Computed values

| Compound | Functional | Remark | Result |
|---|---|---|---|
| P42/mnm MgF2(101) on Pmn21 Te2SO7(110), fit 2 | r2SCAN+rVV10 with HSE06 band edges | - | valence band lineup (MgF2 measured from Te2SO7) -2.37 eV; conduction band lineup (MgF2 measured from Te2SO7) 2.44 eV |
| tetragonal zinc fluoride (110) covered by tetragonal iridium oxide (110) | r2SCAN+rVV10 | this method failed a lab check: work of separation | W_sep 2.21 J m-2 |
| rhombohedral cesium oxide (0001) covered by rhombohedral yttrium oxyfluoride (0001) | r2SCAN+rVV10 | - | W_sep 0.206 J m-2; closest atomic contact across the interface 3.10 Å; interface dipole potential 0.242 eV |
| Fm-3m SrF2(111) on R-3m CdCN2(01-12) | r2SCAN+rVV10 | - | W_sep 0.620 J m-2; closest atomic contact across the interface 2.30 Å; interface dipole potential -0.294 eV |
| zirconium nitride (100)/monolayer WSi2N4 contact | r2SCAN+rVV10 with HSE06 band edges | this method failed a lab check: a barrier's change between two contacts, against spectra | n-SBH 0.00792 eV; p-SBH 2.69 eV |
| silicon (100) contacted by diplatinum silicide | r²SCAN | - | interfacial energy σ 0.637 J m-2 |
| cubic Co2MnSi (110) contact to cubic SiGe (110) | r2SCAN+rVV10 with HSE06 band edges | this method failed a lab check: a barrier's change between two metals on one substrate | n-SBH 0.623 eV; p-SBH 0.385 eV |
| In0.3125Ga0.6875As0.75Sb0.25/In0.125Al0.875As0.625Sb0.375 on InP(001) | HSE06 + spin-orbit coupling | - | conduction band lineup (In0.125Al0.875As0.625Sb0.375 measured from In0.3125Ga0.6875As0.75Sb0.25) 0.791 eV; valence band lineup (In0.3125Ga0.6875As0.75Sb0.25 measured from In0.125Al0.875As0.625Sb0.375) 0.302 eV; calculated bandgap of In0.3125Ga0.6875As0.75Sb0.25 0.495 eV; calculated bandgap of In0.125Al0.875As0.625Sb0.375 1.59 eV |
| orthorhombic Ir2Si (010) contact to cubic magnesium oxide (100) | r2SCAN+rVV10 with HSE06 band edges | this method failed a lab check: a barrier's change between two metals on one substrate | n-SBH 3.68 eV; p-SBH 3.01 eV |
| amorphous alumina with a HfRh overlayer | r²SCAN | a learned potential made the glass | work function Φ of the detached electrode 3.63 eV; unrelaxed W_sep 2.98 J m-2 |
| P63/mmc MoTe2(0001) on R-3m TlErS2(0001) | r2SCAN+rVV10 with HSE06 band edges | 4f levels left out | valence band lineup (MoTe2 measured from TlErS2) -0.807 eV; conduction band lineup (MoTe2 measured from TlErS2) -1.41 eV |
| monoclinic gallium(III) selenide (010) covered by cubic sodium chloride (100), fit 2 | r2SCAN+rVV10 | - | W_sep 0.320 J m-2; closest atomic contact across the interface 2.40 Å; interface dipole potential -1.05 eV |
| trigonal nickel ditelluride (0001) covered by cubic zirconium carbide (100) | r2SCAN+rVV10 | - | W_sep 0.870 J m-2; closest atomic contact across the interface 2.26 Å; Φ(ZrC) − Φ(NiTe2) -0.516 eV |
| orthorhombic dicalcium silicide (001) covered by orthorhombic Y4C5 (010) | r2SCAN+rVV10 | this method failed a lab check: work of separation | W_sep 1.45 J m-2 |
| cubic barium oxide (100)/orthorhombic Bi2Al4O9 (010) interface, fit 2 | r2SCAN+rVV10 with HSE06 band edges | - | valence band lineup (BaO measured from Bi2Al4O9) 1.49 eV; conduction band lineup (BaO measured from Bi2Al4O9) 0.861 eV |
| tetragonal copper gallium sulfide (110) covered by cubic copper(I) chloride (110) | r2SCAN+rVV10 | - | W_sep 0.802 J m-2; closest atomic contact across the interface 2.17 Å; interface dipole potential -0.143 eV |